Task: estimate the CCSD(T)//ωB97X-D3(BJ) result for dissociative ionization of gaseous AlH(CF<sub>3</sub>) by electron impact to give AlH + CF<sub>3</sub>⁺ + 2 e⁻ (remark: not checked against measurements).
Answer: reaction threshold energy from thermochemistry at 0 K 10.90 eV